Simulation summary

Q: What does scalar-relativistic r2SCAN give for an isolated pair of neutral Ga and Sb atoms (lowest electronic state found, classical scattering by the repulsive part of the potential, Sb striking Ga at rest, by laboratory energy) (remark: not checked against measurements)?
A: The nuclear stopping cross-section Sn(E) at E = 275 eV is 567 eV Å², the nuclear stopping cross-section Sn(E) at E = 824 eV is 1100 eV Å², the nuclear stopping cross-section Sn(E) at E = 2746 eV is 2060 eV Å² and the nuclear stopping cross-section Sn(E) at E = 8239 eV is 3240 eV Å².

Task: estimate the scalar-relativistic r2SCAN result for the barium–mercury neutral-atom pair in isolation (barium projectile, mercury target at rest, energies in the laboratory system, classical scattering by the repulsive branch of the lowest state identified) (remark: not checked against measurements).
Answer: nuclear stopping cross-section Sn(E) at E = 168 eV 493 eV Å², nuclear stopping cross-section Sn(E) at E = 505 eV 966 eV Å², nuclear stopping cross-section Sn(E) at E = 1685 eV 1890 eV Å² and nuclear stopping cross-section Sn(E) at E = 5054 eV 3180 eV Å²

Q: What does scalar-relativistic r2SCAN give for an isolated pair of neutral Zn and Xe atoms (lowest electronic state found, classical scattering by the repulsive part of the potential, Zn striking Xe at rest, by laboratory energy) (remark: not checked against measurements)?
A: The nuclear stopping cross-section Sn(E) at E = 150 eV is 309 eV Å², the nuclear stopping cross-section Sn(E) at E = 449 eV is 580 eV Å², the nuclear stopping cross-section Sn(E) at E = 1498 eV is 1080 eV Å² and the nuclear stopping cross-section Sn(E) at E = 4494 eV is 1710 eV Å².

Task: estimate the scalar-relativistic r2SCAN result for the niobium–palladium neutral-atom pair in isolation (palladium projectile, niobium target at rest, energies in the laboratory system, classical scattering by the repulsive branch of the lowest state identified) (remark: not checked against measurements).
Answer: nuclear stopping cross-section Sn(E) at E = 215 eV 488 eV Å², nuclear stopping cross-section Sn(E) at E = 644 eV 972 eV Å², nuclear stopping cross-section Sn(E) at E = 2145 eV 1900 eV Å² and nuclear stopping cross-section Sn(E) at E = 6436 eV 3060 eV Å²

Task: estimate the scalar-relativistic r2SCAN result for an isolated pair of neutral Fe and Au atoms (lowest electronic state found, classical scattering by the repulsive part of the potential, Fe striking Au at rest, by laboratory energy) (remark: not checked against measurements).
Answer: nuclear stopping cross-section Sn(E) at E = 128 eV 193 eV Å², nuclear stopping cross-section Sn(E) at E = 385 eV 369 eV Å², nuclear stopping cross-section Sn(E) at E = 1284 eV 706 eV Å² and nuclear stopping cross-section Sn(E) at E = 3851 eV 1180 eV Å²

Task: estimate the scalar-relativistic r2SCAN result for the selenium–osmium neutral-atom pair in isolation (selenium projectile, osmium target at rest, energies in the laboratory system, classical scattering by the repulsive branch of the lowest state identified) (remark: not checked against measurements).
Answer: nuclear stopping cross-section Sn(E) at E = 142 eV 276 eV Å², nuclear stopping cross-section Sn(E) at E = 425 eV 547 eV Å², nuclear stopping cross-section Sn(E) at E = 1415 eV 1030 eV Å² and nuclear stopping cross-section Sn(E) at E = 4245 eV 1730 eV Å²

Q: What does scalar-relativistic r2SCAN give for the sulfur–zirconium neutral-atom pair in isolation (sulfur projectile, zirconium target at rest, energies in the laboratory system, classical scattering by the repulsive branch of the lowest state identified) (remark: not checked against measurements)?
A: The nuclear stopping cross-section Sn(E) at E = 135 eV is 205 eV Å², the nuclear stopping cross-section Sn(E) at E = 405 eV is 372 eV Å², the nuclear stopping cross-section Sn(E) at E = 1351 eV is 602 eV Å² and the nuclear stopping cross-section Sn(E) at E = 4054 eV is 866 eV Å².

Q: What does scalar-relativistic r2SCAN give for an isolated pair of neutral As and Sr atoms (lowest electronic state found, classical scattering by the repulsive part of the potential, Sr striking As at rest, by laboratory energy) (remark: not checked against measurements)?
A: The nuclear stopping cross-section Sn(E) at E = 217 eV is 493 eV Å², the nuclear stopping cross-section Sn(E) at E = 651 eV is 891 eV Å², the nuclear stopping cross-section Sn(E) at E = 2169 eV is 1570 eV Å² and the nuclear stopping cross-section Sn(E) at E = 6508 eV is 2490 eV Å².

Task: estimate the scalar-relativistic r2SCAN result for the neon–vanadium neutral-atom pair in isolation (vanadium projectile, neon target at rest, energies in the laboratory system, classical scattering by the repulsive branch of the lowest state identified) (remark: not checked against measurements).
Answer: nuclear stopping cross-section Sn(E) at E = 352 eV 368 eV Å², nuclear stopping cross-section Sn(E) at E = 1057 eV 587 eV Å², nuclear stopping cross-section Sn(E) at E = 3524 eV 938 eV Å² and nuclear stopping cross-section Sn(E) at E = 10573 eV 1220 eV Å²

Task: estimate the scalar-relativistic r2SCAN result for the boron–bismuth neutral-atom pair in isolation (bismuth projectile, boron target at rest, energies in the laboratory system, classical scattering by the repulsive branch of the lowest state identified) (remark: not checked against measurements).
Answer: nuclear stopping cross-section Sn(E) at E = 2033 eV 558 eV Å², nuclear stopping cross-section Sn(E) at E = 6100 eV 960 eV Å², nuclear stopping cross-section Sn(E) at E = 20332 eV 1550 eV Å² and nuclear stopping cross-section Sn(E) at E = 60996 eV 2090 eV Å²

Task: estimate the scalar-relativistic r2SCAN result for an isolated pair of neutral Se and Rb atoms (lowest electronic state found, classical scattering by the repulsive part of the potential, Rb striking Se at rest, by laboratory energy) (remark: not checked against measurements).
Answer: nuclear stopping cross-section Sn(E) at E = 208 eV 486 eV Å², nuclear stopping cross-section Sn(E) at E = 625 eV 874 eV Å², nuclear stopping cross-section Sn(E) at E = 2082 eV 1530 eV Å² and nuclear stopping cross-section Sn(E) at E = 6247 eV 2410 eV Å²

Task: estimate the scalar-relativistic r2SCAN result for an isolated pair of neutral Na and Pb atoms (lowest electronic state found, classical scattering by the repulsive part of the potential, Pb striking Na at rest, by laboratory energy) (remark: not checked against measurements).
Answer: nuclear stopping cross-section Sn(E) at E = 1001 eV 715 eV Å², nuclear stopping cross-section Sn(E) at E = 3004 eV 1300 eV Å², nuclear stopping cross-section Sn(E) at E = 10013 eV 2200 eV Å² and nuclear stopping cross-section Sn(E) at E = 30038 eV 3270 eV Å²

Q: What does scalar-relativistic r2SCAN give for the osmium–lead neutral-atom pair in isolation (osmium projectile, lead target at rest, energies in the laboratory system, classical scattering by the repulsive branch of the lowest state identified) (remark: not checked against measurements)?
A: The nuclear stopping cross-section Sn(E) at E = 192 eV is 574 eV Å², the nuclear stopping cross-section Sn(E) at E = 575 eV is 1140 eV Å², the nuclear stopping cross-section Sn(E) at E = 1918 eV is 2240 eV Å² and the nuclear stopping cross-section Sn(E) at E = 5754 eV is 3910 eV Å².

Q: What does scalar-relativistic r2SCAN give for the isolated neutral Fe–Fe diatomic system (lowest electronic state found, classical scattering by the repulsive part of the potential, Fe striking Fe at rest, by laboratory energy) (remark: not checked against measurements)?
A: The nuclear stopping cross-section Sn(E) at E = 200 eV is 289 eV Å², the nuclear stopping cross-section Sn(E) at E = 600 eV is 552 eV Å², the nuclear stopping cross-section Sn(E) at E = 2000 eV is 1020 eV Å² and the nuclear stopping cross-section Sn(E) at E = 6000 eV is 1620 eV Å².

Q: What does scalar-relativistic r2SCAN give for the silicon–cesium neutral-atom pair in isolation (cesium projectile, silicon target at rest, energies in the laboratory system, classical scattering by the repulsive branch of the lowest state identified) (remark: not checked against measurements)?
A: The nuclear stopping cross-section Sn(E) at E = 573 eV is 777 eV Å², the nuclear stopping cross-section Sn(E) at E = 1720 eV is 1310 eV Å², the nuclear stopping cross-section Sn(E) at E = 5732 eV is 2140 eV Å² and the nuclear stopping cross-section Sn(E) at E = 17197 eV is 3020 eV Å².

Task: estimate the scalar-relativistic r2SCAN result for the isolated neutral As–As diatomic system (lowest electronic state found, classical scattering by the repulsive part of the potential, As striking As at rest, by laboratory energy) (remark: not checked against measurements).
Answer: nuclear stopping cross-section Sn(E) at E = 200 eV 391 eV Å², nuclear stopping cross-section Sn(E) at E = 600 eV 731 eV Å², nuclear stopping cross-section Sn(E) at E = 2000 eV 1370 eV Å² and nuclear stopping cross-section Sn(E) at E = 6000 eV 2130 eV Å²

Q: What does scalar-relativistic r2SCAN give for the antimony–tantalum neutral-atom pair in isolation (tantalum projectile, antimony target at rest, energies in the laboratory system, classical scattering by the repulsive branch of the lowest state identified) (remark: not checked against measurements)?
A: The nuclear stopping cross-section Sn(E) at E = 249 eV is 674 eV Å², the nuclear stopping cross-section Sn(E) at E = 746 eV is 1300 eV Å², the nuclear stopping cross-section Sn(E) at E = 2486 eV is 2470 eV Å² and the nuclear stopping cross-section Sn(E) at E = 7458 eV is 4180 eV Å².

Q: What does scalar-relativistic r2SCAN give for the neon–mercury neutral-atom pair in isolation (mercury projectile, neon target at rest, energies in the laboratory system, classical scattering by the repulsive branch of the lowest state identified) (remark: not checked against measurements)?
A: The nuclear stopping cross-section Sn(E) at E = 1094 eV is 676 eV Å², the nuclear stopping cross-section Sn(E) at E = 3282 eV is 1200 eV Å², the nuclear stopping cross-section Sn(E) at E = 10940 eV is 2050 eV Å² and the nuclear stopping cross-section Sn(E) at E = 32821 eV is 3040 eV Å².

Task: estimate the scalar-relativistic r2SCAN result for the chromium–lead neutral-atom pair in isolation (chromium projectile, lead target at rest, energies in the laboratory system, classical scattering by the repulsive branch of the lowest state identified) (remark: not checked against measurements).
Answer: nuclear stopping cross-section Sn(E) at E = 125 eV 198 eV Å², nuclear stopping cross-section Sn(E) at E = 375 eV 365 eV Å², nuclear stopping cross-section Sn(E) at E = 1251 eV 661 eV Å² and nuclear stopping cross-section Sn(E) at E = 3753 eV 1080 eV Å²

Task: estimate the scalar-relativistic r2SCAN result for an isolated pair of neutral Fe and Ba atoms (lowest electronic state found, classical scattering by the repulsive part of the potential, Fe striking Ba at rest, by laboratory energy) (remark: not checked against measurements).
Answer: nuclear stopping cross-section Sn(E) at E = 141 eV 240 eV Å², nuclear stopping cross-section Sn(E) at E = 422 eV 468 eV Å², nuclear stopping cross-section Sn(E) at E = 1407 eV 877 eV Å² and nuclear stopping cross-section Sn(E) at E = 4220 eV 1390 eV Å²

Q: What does scalar-relativistic r2SCAN give for the argon–mercury neutral-atom pair in isolation (mercury projectile, argon target at rest, energies in the laboratory system, classical scattering by the repulsive branch of the lowest state identified) (remark: not checked against measurements)?
A: The nuclear stopping cross-section Sn(E) at E = 602 eV is 766 eV Å², the nuclear stopping cross-section Sn(E) at E = 1806 eV is 1400 eV Å², the nuclear stopping cross-section Sn(E) at E = 6021 eV is 2530 eV Å² and the nuclear stopping cross-section Sn(E) at E = 18064 eV is 3920 eV Å².

Q: What does scalar-relativistic r2SCAN give for the neon–gold neutral-atom pair in isolation (gold projectile, neon target at rest, energies in the laboratory system, classical scattering by the repulsive branch of the lowest state identified) (remark: not checked against measurements)?
A: The nuclear stopping cross-section Sn(E) at E = 1076 eV is 643 eV Å², the nuclear stopping cross-section Sn(E) at E = 3228 eV is 1170 eV Å², the nuclear stopping cross-section Sn(E) at E = 10761 eV is 2010 eV Å² and the nuclear stopping cross-section Sn(E) at E = 32282 eV is 2990 eV Å².

Task: estimate the scalar-relativistic r2SCAN result for the manganese–lutetium neutral-atom pair in isolation (manganese projectile, lutetium target at rest, energies in the laboratory system, classical scattering by the repulsive branch of the lowest state identified) (remark: not checked against measurements).
Answer: nuclear stopping cross-section Sn(E) at E = 131 eV 181 eV Å², nuclear stopping cross-section Sn(E) at E = 394 eV 358 eV Å², nuclear stopping cross-section Sn(E) at E = 1314 eV 705 eV Å² and nuclear stopping cross-section Sn(E) at E = 3942 eV 1170 eV Å²

Q: What does scalar-relativistic r2SCAN give for the phosphorus–krypton neutral-atom pair in isolation (krypton projectile, phosphorus target at rest, energies in the laboratory system, classical scattering by the repulsive branch of the lowest state identified) (remark: not checked against measurements)?
A: The nuclear stopping cross-section Sn(E) at E = 371 eV is 577 eV Å², the nuclear stopping cross-section Sn(E) at E = 1112 eV is 983 eV Å², the nuclear stopping cross-section Sn(E) at E = 3705 eV is 1570 eV Å² and the nuclear stopping cross-section Sn(E) at E = 11116 eV is 2200 eV Å².

Q: What does scalar-relativistic r2SCAN give for the copper–barium neutral-atom pair in isolation (copper projectile, barium target at rest, energies in the laboratory system, classical scattering by the repulsive branch of the lowest state identified) (remark: not checked against measurements)?
A: The nuclear stopping cross-section Sn(E) at E = 146 eV is 275 eV Å², the nuclear stopping cross-section Sn(E) at E = 439 eV is 531 eV Å², the nuclear stopping cross-section Sn(E) at E = 1463 eV is 1010 eV Å² and the nuclear stopping cross-section Sn(E) at E = 4388 eV is 1600 eV Å².

Q: What does scalar-relativistic r2SCAN give for the niobium–xenon neutral-atom pair in isolation (niobium projectile, xenon target at rest, energies in the laboratory system, classical scattering by the repulsive branch of the lowest state identified) (remark: not checked against measurements)?
A: The nuclear stopping cross-section Sn(E) at E = 171 eV is 488 eV Å², the nuclear stopping cross-section Sn(E) at E = 512 eV is 901 eV Å², the nuclear stopping cross-section Sn(E) at E = 1708 eV is 1610 eV Å² and the nuclear stopping cross-section Sn(E) at E = 5123 eV is 2590 eV Å².

Q: What does scalar-relativistic r2SCAN give for the aluminum–copper neutral-atom pair in isolation (copper projectile, aluminum target at rest, energies in the laboratory system, classical scattering by the repulsive branch of the lowest state identified) (remark: not checked against measurements)?
A: The nuclear stopping cross-section Sn(E) at E = 336 eV is 398 eV Å², the nuclear stopping cross-section Sn(E) at E = 1007 eV is 724 eV Å², the nuclear stopping cross-section Sn(E) at E = 3355 eV is 1180 eV Å² and the nuclear stopping cross-section Sn(E) at E = 10065 eV is 1640 eV Å².

Q: What does scalar-relativistic r2SCAN give for the argon–tellurium neutral-atom pair in isolation (argon projectile, tellurium target at rest, energies in the laboratory system, classical scattering by the repulsive branch of the lowest state identified) (remark: not checked against measurements)?
A: The nuclear stopping cross-section Sn(E) at E = 131 eV is 228 eV Å², the nuclear stopping cross-section Sn(E) at E = 394 eV is 405 eV Å², the nuclear stopping cross-section Sn(E) at E = 1313 eV is 676 eV Å² and the nuclear stopping cross-section Sn(E) at E = 3939 eV is 984 eV Å².

Q: What does scalar-relativistic r2SCAN give for the iron–molybdenum neutral-atom pair in isolation (molybdenum projectile, iron target at rest, energies in the laboratory system, classical scattering by the repulsive branch of the lowest state identified) (remark: not checked against measurements)?
A: The nuclear stopping cross-section Sn(E) at E = 272 eV is 447 eV Å², the nuclear stopping cross-section Sn(E) at E = 815 eV is 880 eV Å², the nuclear stopping cross-section Sn(E) at E = 2718 eV is 1710 eV Å² and the nuclear stopping cross-section Sn(E) at E = 8154 eV is 2710 eV Å².

Q: What does scalar-relativistic r2SCAN give for the nitrogen–indium neutral-atom pair in isolation (nitrogen projectile, indium target at rest, energies in the laboratory system, classical scattering by the repulsive branch of the lowest state identified) (remark: not checked against measurements)?
A: The nuclear stopping cross-section Sn(E) at E = 112 eV is 60.7 eV Å², the nuclear stopping cross-section Sn(E) at E = 337 eV is 106 eV Å², the nuclear stopping cross-section Sn(E) at E = 1122 eV is 177 eV Å² and the nuclear stopping cross-section Sn(E) at E = 3366 eV is 236 eV Å².

Q: What does scalar-relativistic r2SCAN give for the nitrogen–copper neutral-atom pair in isolation (copper projectile, nitrogen target at rest, energies in the laboratory system, classical scattering by the repulsive branch of the lowest state identified) (remark: not checked against measurements)?
A: The nuclear stopping cross-section Sn(E) at E = 554 eV is 329 eV Å², the nuclear stopping cross-section Sn(E) at E = 1661 eV is 563 eV Å², the nuclear stopping cross-section Sn(E) at E = 5537 eV is 929 eV Å² and the nuclear stopping cross-section Sn(E) at E = 16610 eV is 1190 eV Å².

Q: What does scalar-relativistic r2SCAN give for the tin–tantalum neutral-atom pair in isolation (tin projectile, tantalum target at rest, energies in the laboratory system, classical scattering by the repulsive branch of the lowest state identified) (remark: not checked against measurements)?
A: The nuclear stopping cross-section Sn(E) at E = 166 eV is 438 eV Å², the nuclear stopping cross-section Sn(E) at E = 497 eV is 848 eV Å², the nuclear stopping cross-section Sn(E) at E = 1656 eV is 1620 eV Å² and the nuclear stopping cross-section Sn(E) at E = 4968 eV is 2740 eV Å².